Computed values

Task: estimate the HSE06 result for a (11-20)-oriented surface of SrLaZn<sub>2</sub>Si<sub>2</sub> (P-3m1) (thickness t = 8.4 Å) (remark: doubtful: it includes the strain energy of another functional's geometry).
Answer: γ<sub>surf</sub> 1.19 J/m2

Q: What does r²SCAN+SOC give for Sn<sub>Ge</sub> (10-fold site) in LaGe<sub>5</sub> (Immm) (sublattice concentration 1/20) (remark: doubtful: it includes the strain energy of another functional's geometry)?
A: The substitutional energy is -0.07 eV.

Task: estimate the SevenNet-l3i5 (machine-learned potential) result for Sr<sub>2</sub>TaNbO<sub>7</sub> (Amm2).
Answer: E<sub>f</sub> -2.96 eV/atom

Q: What does LDA give for a two-dimensional crystal of Mo<sub>2</sub>SSe<sub>2</sub>Te (Cm) (layer count 3) (remark: doubtful)?
A: The ionization potential is 4.65 eV.

Task: estimate the PBEsol result for a (0001)-oriented slab of VCo<sub>3</sub> (thickness ~14 Å, Ni replacing the outermost Co atoms).
Answer: DOS near E<sub>F</sub> (about ±0.2 eV) 0.958 states/eV per atom

Task: estimate the MACE-MPA-0 (machine-learned potential) result for In substituting for Al in Al2O3 (Pbcn) (1 in 16).
Answer: substitutional energy 4.48 eV

Q: What does AM05 give for Ir<sub>i</sub><sup>0</sup> in BaScIrO<sub>6</sub> (P312) (27 atoms per supercell)?
A: The DOS near E<sub>F</sub> (about ±0.4 eV) is 0.582 states/eV per atom, the spin polarisation in the vicinity of the Fermi level is -11.99 %, the total magnetic moment per cell is 5.628 Bohr magnetons and the largest on-site spin moment is 1.287 Bohr magnetons.

Q: What does PBEsol give for NaRuBi2O6 (P21/c) (remark: not the ground state)?
A: The volume is 13.2 Å³ per atom.

Task: estimate the PBEsol result for AgInSeTe (R3m).
Answer: θ<sub>D</sub> from elastic constants 135.4 K

Task: estimate the r2SCAN result for Al<sub>Zn</sub><sup>0</sup> (site 1 of 3) in Sr<sub>2</sub>Zn<sub>4</sub>AlGe<sub>3</sub> (P-4m2) (30 atoms per supercell).
Answer: average outward breathing displacement of the defect's nearest neighbours -0.010 angstrom and largest host-atom relaxation distance 0.045 angstrom

Task: estimate the PBEsol result for v<sub>Ba</sub><sup>0</sup> (next to 4 H) in Ba<sub>8</sub>Sb<sub>4</sub>OH<sub>2</sub> (I4/mmm) (30 atoms per supercell) (remark: doubtful: the moment doesn't fit the electron count, so bands are partly filled on this k-mesh).
Answer: total magnetic moment per cell 0.563 Bohr magnetons and largest on-site spin moment 0.079 Bohr magnetons

Q: What does rSCAN give for AsSeCl (P3m1)?
A: The effective mass of electrons is 0.30 mₑ.